half-Heusler LiZnAs in No. 216
functional: r²SCAN
electrons per atom (filled shells, Zn 3d): 10
band centre from the valence band top (filled shells, Zn 3d): -7.31 eV
electrons per atom (filled shells, As 4s): 1.7
band centre from the valence band top (filled shells, As 4s): -11.10 eV
electrons per atom (filled shells, As 4p): 4.8
band centre from the valence band top (filled shells, As 4p): -2.81 eV

strontium palladium platinum germanide (Sr2PdPt3Ge4) in No. 115
functional: r²SCAN
electrons per atom (filled shells, Ge 4p): 3.0
band centre from the Fermi level (filled shells, Ge 4p): -3.51 eV

Rb2KAg3P2 in R-3m
functional: r²SCAN+rVV10
electrons per atom (filled shells, P 3p): 4.4
band centre from the valence band top (filled shells, P 3p): -1.32 eV

ScCu6Au6 in Immm
functional: r²SCAN
electrons per atom (filled shells, Sc 3d): 1.7
band centre from the Fermi level (filled shells, Sc 3d): -2.91 eV
electrons per atom (filled shells, Cu 3d): 9.8
band centre from the Fermi level (filled shells, Cu 3d): -2.75 eV
electrons per atom (filled shells, Au 5d): 9.7
band centre from the Fermi level (filled shells, Au 5d): -4.81 eV

rubidium copper fluoride (RbCuF5) in No. 123
functional: r²SCAN
electrons per atom (filled shells, Rb 4p): 6.0
band centre from the valence band top (filled shells, Rb 4p): -6.61 eV
electrons per atom (filled shells, Cu 3d): 8.5
band centre from the valence band top (filled shells, Cu 3d): -4.02 eV
electrons per atom (filled shells, F 2p): 5.6
band centre from the valence band top (filled shells, F 2p): -1.75 eV

C9H10ClCuNO3P in P-1
functional: r²SCAN+rVV10
electrons per atom (filled shells, Cl 3p): 5.6
band centre from the valence band top (filled shells, Cl 3p): -2.76 eV

hafnium chromium arsenide (HfCrAs2) in No. 164
functional: r²SCAN
electrons per atom (filled shells, Hf 5d): 3.0
electrons per atom (filled shells, Cr 3d): 4.9
band centre from the Fermi level (filled shells, Cr 3d): -2.37 eV
electrons per atom (filled shells, As 4s): 1.5
band centre from the Fermi level (filled shells, As 4s): -11.46 eV
electrons per atom (filled shells, As 4p): 3.8

cesium rubidium thallium bromide (Cs3RbTl2Br6) in No. 12
functional: r²SCAN+rVV10
electrons per atom (filled shells, Tl 6p): 0.8
electrons per atom (filled shells, Br 4p): 5.6
band centre from the valence band top (filled shells, Br 4p): -1.12 eV

TiNiIrZn intermetallic in No. 119
functional: r²SCAN
electrons per atom (filled shells, Ti 3d): 3.0
band centre from the Fermi level (filled shells, Ti 3d): -2.64 eV
electrons per atom (filled shells, Ni 3d): 8.9
band centre from the Fermi level (filled shells, Ni 3d): -2.12 eV
electrons per atom (filled shells, Ir 5d): 8.2
band centre from the Fermi level (filled shells, Ir 5d): -3.23 eV

LiMoFeAl intermetallic in No. 216
functional: r²SCAN
electrons per atom (filled shells, Mo 4d): 5.4
band centre from the Fermi level (filled shells, Mo 4d): -2.51 eV
electrons per atom (filled shells, Fe 3d): 7.0
band centre from the Fermi level (filled shells, Fe 3d): -1.84 eV
electrons per atom (filled shells, Al 3p): 2.5
band centre from the Fermi level (filled shells, Al 3p): -2.87 eV

KSnAsTe3 in No. 11
functional: r²SCAN+rVV10
electrons per atom (filled shells, K 3p): 6.0
band centre from the valence band top (filled shells, K 3p): -15.12 eV
electrons per atom (filled shells, Sn 5s): 1.6
band centre from the valence band top (filled shells, Sn 5s): -6.90 eV
electrons per atom (filled shells, Sn 5p): 2.3
band centre from the valence band top (filled shells, Sn 5p): -3.85 eV

barium palladium germanide (BaPd2Ge2) in No. 139
functional: r²SCAN
electrons per atom (filled shells, Ge 4p): 3.0
band centre from the Fermi level (filled shells, Ge 4p): -2.86 eV

Y3MgAgAu2Cd2 in No. 38
functional: r²SCAN
electrons per atom (filled shells, Cd 4d): 9.9
band centre from the Fermi level (filled shells, Cd 4d): -9.03 eV

Sr2GaSn3 intermetallic in No. 8
functional: r²SCAN
electrons per atom (filled shells, Ga 4s): 1.2
band centre from the Fermi level (filled shells, Ga 4s): -6.69 eV
electrons per atom (filled shells, Ga 4p): 2.3
band centre from the Fermi level (filled shells, Ga 4p): -3.34 eV
electrons per atom (filled shells, Sn 5s): 1.5
band centre from the Fermi level (filled shells, Sn 5s): -7.14 eV

LaMgZn intermetallic in No. 187
functional: r²SCAN
electrons per atom (filled shells, La 5d): 3.0
band centre from the Fermi level (filled shells, La 5d): -1.48 eV
electrons per atom (filled shells, La 4f): 0.1
band centre from the Fermi level (filled shells, La 4f): -0.82 eV
electrons per atom (filled shells, Zn 3d): 10
band centre from the Fermi level (filled shells, Zn 3d): -7.11 eV

C10H14CuIS2 in No. 12
functional: r²SCAN+rVV10
electrons per atom (filled shells, Cu 3d): 9.8
band centre from the valence band top (filled shells, Cu 3d): -1.33 eV
electrons per atom (filled shells, C 2p): 3.1
electrons per atom (filled shells, H 1s): 0.7
band centre from the valence band top (filled shells, H 1s): -6.40 eV
electrons per atom (filled shells, S 3p): 4.1

ZrSe2IBr in No. 2
functional: r²SCAN+rVV10
electrons per atom (filled shells, Zr 4d): 2.7
electrons per atom (filled shells, Se 4p): 4.2
band centre from the valence band top (filled shells, Se 4p): -2.83 eV
electrons per atom (filled shells, I 5p): 5.3
band centre from the valence band top (filled shells, I 5p): -2.02 eV
electrons per atom (filled shells, Br 4p): 5.3

Ti2Ta3Al3 intermetallic in No. 47
functional: r²SCAN
electrons per atom (filled shells, Ti 3d): 2.9
band centre from the Fermi level (filled shells, Ti 3d): -1.60 eV
electrons per atom (filled shells, Ta 5d): 4.1
band centre from the Fermi level (filled shells, Ta 5d): -2.03 eV
electrons per atom (filled shells, Al 3p): 2.4
band centre from the Fermi level (filled shells, Al 3p): -3.14 eV

Sn4Te3S in No. 31
functional: r²SCAN+rVV10
electrons per atom (filled shells, Sn 5s): 1.9
band centre from the valence band top (filled shells, Sn 5s): -6.41 eV
electrons per atom (filled shells, Sn 5p): 1.9
electrons per atom (filled shells, Te 5s): 1.8
band centre from the valence band top (filled shells, Te 5s): -11.65 eV
electrons per atom (filled shells, Te 5p): 4.3

Zr2TiNiPd3As4 in No. 6
functional: r²SCAN
electrons per atom (filled shells, Zr 4d): 3.1
band centre from the Fermi level (filled shells, Zr 4d): -2.93 eV
electrons per atom (filled shells, Ti 3d): 2.9
band centre from the Fermi level (filled shells, Ti 3d): -2.25 eV
electrons per atom (filled shells, Ni 3d): 8.9
band centre from the Fermi level (filled shells, Ni 3d): -2.08 eV

C3H3KN10O2 in P-1
functional: r²SCAN+rVV10
electrons per atom (filled shells, N 2p): 3.1
band centre from the valence band top (filled shells, N 2p): -5.04 eV
electrons per atom (filled shells, H 1s): 0.4
band centre from the valence band top (filled shells, H 1s): -7.51 eV

cesium rubidium thallium fluoride (Cs3RbTl2F9) in No. 164
functional: r²SCAN
electrons per atom (filled shells, Tl 6p): 0.6
band centre from the Fermi level (filled shells, Tl 6p): -5.70 eV
electrons per atom (filled shells, F 2p): 5.7
band centre from the Fermi level (filled shells, F 2p): -4.53 eV

gamma-SeO2
functional: r²SCAN+rVV10
electrons per atom (filled shells, Se 4p): 2.1
band centre from the valence band top (filled shells, Se 4p): -4.77 eV
electrons per atom (filled shells, O 2p): 4.7
band centre from the valence band top (filled shells, O 2p): -2.53 eV

CeMgPd intermetallic in No. 189
functional: r²SCAN
electrons per atom (filled shells, Ce 5d): 2.4
band centre from the Fermi level (filled shells, Ce 5d): -1.94 eV
electrons per atom (filled shells, Ce 4f): 1.2
band centre from the Fermi level (filled shells, Ce 4f): -0.31 eV
electrons per atom (filled shells, Pd 4d): 9.4
band centre from the Fermi level (filled shells, Pd 4d): -3.40 eV